Computed values

Compound & Symmetry & observed & Functional & Result \\
\hline
ReOCl$_4$ & I4 & ReOCl4 (phase not stated): density 3.309 g/cm³ & r2SCAN+rVV10 & ρ 4.11 g/cm³; E$_{hull}$ (compound itself excluded from the hull) -34 meV atom⁻¹; cohesive energy 3.75 eV atom⁻¹ \\
ZnFeTi2O6 & P1 & - & r2SCAN+U & ρ 4.95 g/cm³; E$_{hull}$ (compound itself excluded from the hull) 7 meV atom⁻¹ \\
KFeAlH$_6$ & F$\bar{4}$3m & - & PBE & ρ 2.18 g/cm³; E$_{hull}$ (compound itself excluded from the hull) 277 meV atom⁻¹; cohesive energy 2.40 eV atom⁻¹; density of states at the Fermi energy 0.51 per eV per atom \\
LaCo$_3$Ge$_2$ & P6/mmm & - & r2SCAN & ρ 8.40 g/cm³; E$_{hull}$ (compound itself excluded from the hull) 159 meV atom⁻¹; cohesive energy 4.60 eV atom⁻¹; density of states at the Fermi energy 0.35 per eV per atom \\
TiNI & P3m1 & - & r2SCAN+rVV10 & ρ 5.41 g/cm³; E$_{hull}$ (compound itself excluded from the hull) 453 meV atom⁻¹; cohesive energy 4.66 eV atom⁻¹ \\
MgGe(BO$_3$)$_2$ & R$\bar{3}$ & - & PBE & ρ 3.94 g/cm³; cohesive energy 5.90 eV atom⁻¹ \\
Rb$_2$TlLuBr$_6$ & Fm$\bar{3}$m & - & r2SCAN+rVV10 & ρ 4.34 g/cm³; E$_{hull}$ (compound itself excluded from the hull) 79 meV atom⁻¹; cohesive energy 3.51 eV atom⁻¹ \\
GdSF & P4/nmm & density 6.85 g/cm³ (tetragonal PbFCl type, X-ray density) & PBE & ρ 6.75 g/cm³; E$_{hull}$ (compound itself excluded from the hull) -19 meV atom⁻¹; cohesive energy 5.62 eV atom⁻¹ \\
LaScNiP$_2$ & P6$_3$mc & - & r2SCAN & ρ 5.31 g/cm³; E$_{hull}$ (compound itself excluded from the hull) 7 meV atom⁻¹; cohesive energy 5.37 eV atom⁻¹; density of states at the Fermi energy 0.03 per eV per atom \\
NaZrSe$_2$ & R$\bar{3}$m & - & r2SCAN+rVV10 & ρ 5.09 g/cm³; cohesive energy 4.67 eV atom⁻¹; density of states at the Fermi energy 0.41 per eV per atom \\
marcasite-type FeP$_2$ & - & density 5.11 g/cm³ (loellingite, 298 K) & r2SCAN & ρ 5.19 g/cm³; E$_{hull}$ (compound itself excluded from the hull) -38 meV atom⁻¹; cohesive energy 4.25 eV atom⁻¹ \\
RbCr$_3$O$_8$ & C2/m & - & r2SCAN+U & ρ 3.28 g/cm³; E$_{hull}$ (compound itself excluded from the hull) -31 meV atom⁻¹ \\
Sr$_4$Hf$_3$O$_{10}$ & I4/mmm & - & r2SCAN & ρ 7.05 g/cm³; E$_{hull}$ (compound itself excluded from the hull) 30 meV atom⁻¹; cohesive energy 6.76 eV atom⁻¹ \\
LuAlO$_3$ & R$\bar{3}$ & LuAlO3 (Pnma): density 8.4 g/cm³ (298 K, Ce-activated) & PBEsol & ρ 7.44 g/cm³ \\
Hf6CoIn & P4mm & - & r2SCAN & ρ 12.51 g/cm³; E$_{hull}$ (compound itself excluded from the hull) 38 meV atom⁻¹; cohesive energy 5.82 eV atom⁻¹; density of states at the Fermi energy 0.78 per eV per atom \\
Tl2MoCl6 & I4/mmm & - & r2SCAN+U+rVV10 & ρ 5.09 g/cm³; E$_{hull}$ (compound itself excluded from the hull) -17 meV atom⁻¹ \\
CrAs2O7 & C2/c & - & r2SCAN+U & ρ 4.08 g/cm³; E$_{hull}$ (compound itself excluded from the hull) 46 meV atom⁻¹ \\
NaLi$_3$Pt$_2$Bi$_2$ & Amm2 & - & r2SCAN & ρ 9.75 g/cm³; cohesive energy 3.20 eV atom⁻¹; density of states at the Fermi energy 0.31 per eV per atom \\
PrTmF$_6$ & Fm$\bar{3}$m & - & PBE & ρ 3.92 g/cm³; E$_{hull}$ (compound itself excluded from the hull) 44 meV atom⁻¹ \\
BaU2O7 & I4/mmm & - & r2SCAN & ρ 8.12 g/cm³; E$_{hull}$ (compound itself excluded from the hull) 143 meV atom⁻¹; cohesive energy 6.52 eV atom⁻¹ \\
ZrPCl & P6$_3$mc & - & PBE & ρ 3.11 g/cm³; E$_{hull}$ (compound itself excluded from the hull) 340 meV atom⁻¹; cohesive energy 4.87 eV atom⁻¹ \\
B$_4$C$_3$ & I$\bar{4}$3d & - & r2SCAN & ρ 2.54 g/cm³; cohesive energy 6.61 eV atom⁻¹ \\
GdAuBi & F$\bar{4}$3m & - & r2SCAN & ρ 11.18 g/cm³; E$_{hull}$ (compound itself excluded from the hull) 127 meV atom⁻¹; cohesive energy 3.94 eV atom⁻¹; density of states at the Fermi energy 0.65 per eV per atom \\
BaCrRuH$_6$ & I4$_1$md & - & r2SCAN & ρ 4.54 g/cm³; cohesive energy 3.14 eV atom⁻¹; density of states at the Fermi energy 0.158 per eV per atom \\